Simulation summary

Formula & Space group & Case & Method & Remark & Result \\
\hline
clean (111) surface of aluminum & - & C atom (bonded to H, 2 C and Co; one of 2 alike) of intact adsorbed CoCp(CO)2, adsorbed at an areal density of 0.91/nm² & r2SCAN ΔSCF on r2SCAN+rVV10 geometries & not checked against measurements; partly dissociated, with a bond stretched by over 18% & core-level C 1s binding-energy shift (relative to C bonded to H, 2 C and Co in gaseous CoCp(CO)2, after adding the adsorbate-free surface's work function) -2.58 eV; initial-state part of the C 1s shift (relative to C bonded to H, 2 C and Co in gaseous CoCp(CO)2, after adding the adsorbate-free surface's work function) -0.34 eV; final-state (screening) part of the C 1s shift (relative to C bonded to H, 2 C and Co in gaseous CoCp(CO)2, after adding the adsorbate-free surface's work function) -2.24 eV \\
α-cristobalite SiO$_{2}$(101) with a single-silanol density of 4.9 nm⁻² & - & reaction Ge-O-H* + InMe3 → Ge-O-InMe2* + CH4 (next cycle's ligand exchange; following O-H* + GeCl4 → O-GeCl3* + HCl and then O-GeCl3* + H2O → O-GeCl2(OH)* + HCl and then O-GeCl2(OH)* + H2O → O-GeCl(OH)2* + HCl and then O-GeCl(OH)2* + H2O → O-Ge(OH)3* + HCl; the grafted Ge is bonded to one O of the surface), simulation box cross-sectional area: 1.63 nm2 & HSE06-D3(BJ)//r2SCAN+rVV10 & - & vacuum-referenced LUMO level of the slab after the step and desorption of any gaseous product -1.68 eV \\
bixbyite In2O3 & Ia-3 & Ga on In's site next to N on O's site, charge 0, spin 1/2, on the In site with 6 O at a mean 2.19 Å, about C1 symmetry, nucleus: O with 3 In at 2.10 to 2.20 Å and 1 Ga at 2.25 Å, 2.69 Å from the atom with the most spin & HSE06 & - & p-orbital spin population in the atom's PAW sphere 0.063 electrons \\
monoclinic HfO2 & P21/c & C on O's site next to W on Hf's site, in its lowest form at each charge & r2SCAN & not checked against measurements & Ω$_{rel}$ at q = 0 -0.2 Å3; dE_f/dε for biaxial strain in the (001) plane, tension positive, q = 0 22 meV/%; slope of defect formation energy vs. axial tensile strain, uniaxial stress in the [100] direction, q = 0 6 meV/% \\
Ir(acac)(CO)$_{2}$* on Ir(211) with 2.2 Si per nm² preadsorbed & - & 1.82 nm² cell, acac: acetylacetonate & RPBE//rev-vdW-DF2 & the same calculation in rev-vdW-DF2 missed its lab check on clean surfaces; it binds differently on the clean surface & adsorption energy relative to that on the clean surface (positive = destabilized) 1.05 eV \\
a single Pb adatom on Ti(0001) & - & - & transition-state theory on RPBE with PBEsol's prefactor & the same calculation in r2SCAN+rVV10 missed its lab check on barriers; only a scale, as the barrier is under 3 kT & hopping rate per path in the easiest direction at 25 °C 3.5e+10 s⁻¹; hopping rate per path in the easiest direction at 100 °C 5.2e+10 s⁻¹; hopping rate per path in the easiest direction at 250 °C 8.3e+10 s⁻¹; hopping rate per path in the easiest direction at 400 °C 1.1e+11 s⁻¹ \\
a-InGaZnO (In:Ga:Zn = 3:1:1) & - & O atom (bonded to 1 In and 3 Zn; 3.60 Å from the defect) at an O vacancy with one H 4.0 Å away (charge -1; as H on metal; the missing O was bonded to 2 In and 2 Zn; the metals nearest to the vacant site are Ga at 1.6 Å, In at 1.6 Å, Zn at 2.1 Å, Ga at 3.2 Å and Zn at 3.4 Å) & r2SCAN & not checked against measurements; a learned potential made the glass; it may ionize in a larger cell; metals trap two of the electrons, and in HSE06 such forms are almost never as stable as charge +1; without the cell's charged background, about 0.2 eV higher per unit of positive charge; with the core hole its sign may differ & initial-state ΔBE(O 1s) vs. the O mean in the defect-free film -0.09 eV; initial-state O 1s core-level binding energy shift relative to the same atom in the defect-free structure -0.10 eV \\
gaseous Ti(NHMe)4 & - & name: tetrakis(methylamido)titanium & binary-encounter-Bethe (BEB) theory on G0W0 levels//ωB97X-D3(BJ) & not checked against measurements & total cross section for ionization by electron impact at 10 eV 0.955 Å²; total cross section for ionization by electron impact at 12 eV 2.41 Å²; total cross section for ionization by electron impact at 15 eV 5.35 Å²; total cross section for ionization by electron impact at 20 eV 11.5 Å²; total cross section for ionization by electron impact at 30 eV 20.1 Å²; total cross section for ionization by electron impact at 50 eV 27.0 Å² \\
Ge(110) surface with all other surface sites capped by H & - & reaction Cl* + H* → HCl(g) (recombinative desorption) at two top atoms that face each other across a trough (Ge-Cl and Sn-H), slab model with a 1.36 nm² lateral cell & RPBE//r2SCAN+rVV10 & r2SCAN+rVV10 missed its lab check on barriers; no saddle was found & activation energy barrier (E$_{a}$) 1.24 eV \\
the reaction SiH3Cl* → SiH3* + Cl* on Si-terminated Mo3Si(110) precovered with 7.4 Br per nm² & - & 1.35 nm² cell & r2SCAN+rVV10//rev-vdW-DF2 & the same calculation in rev-vdW-DF2 missed its lab check on clean surfaces' barriers; the layer rearranges into a higher form than its reference, and a lower one may exist & activation barrier relative to the adsorbed reactant 1.25 eV; transition-state energy relative to the gas-phase reactant 0.98 eV \\
Si(100)-(2×1):F with one F on each dimer atom & - & etch step (*O)(*Si)(*SiF)SiF + F(g) → (*O)(*SiF)SiF2 + *Si• (F• breaking the Si-Si back bond; O inserted in one of its back bonds), periodic surface cell, 1.18 nm² in area & rev-vdW-DF2//r2SCAN+rVV10 & not checked against measurements; its electronic state is in doubt & energy change from the separated reactants to the product -4.52 eV \\
bilayer InS (GaSe-type, parallel) under interlayer sliding AbbA BccB → AbbA CaaC & - & atomic planes listed from the bottom, A/B/C for anions and a/b/c for cations & r2SCAN+rVV10 & not checked against measurements & monolayer C$_{11}$^2D 67.3 N/m; monolayer C$_{12}$^2D 20.9 N/m \\
dissociation of adsorbed H$_{2}$O into OH* and H* on Ru(10$\bar{1}$5) bearing 1.2 2,3-dimethyl-1,3-butadiene per nm² & - & 1.69 nm² cell, dmbd: 2,3-dimethylbutadiene & RPBE//rev-vdW-DF2 & any barrier to entering the layer is left out & transition-state energy relative to the gas-phase reactant 0.29 eV \\
Re diffusion in bulk bcc Mo & - & - & r2SCAN & this method missed its lab check & total activation energy for diffusion 4.57 eV \\
hydroxylated α-Al$_{2}$O$_{3}$ substrate, (0001) face, bridging OH site density 15.3 nm⁻² & - & reaction O-AlEt2* + O3 → O-AlEt(CH2CH2-OOOH)* (oxidant's insertion; following O-H* + AlEt3 → O-AlEt2* + C2H6; the grafted Al is bonded to one O and one OH of the surface), slab model with a 1.37 nm² lateral cell & rev-vdW-DF2//r2SCAN+rVV10 & not checked against measurements; its electronic state is in doubt & binding energy before reaction (negative if bound) -0.58 eV \\
Sb 5-mer on clean Ge(100) reconstructed p(2×2) with buckled dimers & - & before reaction with the surface & r2SCAN+rVV10 & this method missed its lab check; may include a change of the surface itself & heaped or upright minus flat-lying energy difference 0.12 eV \\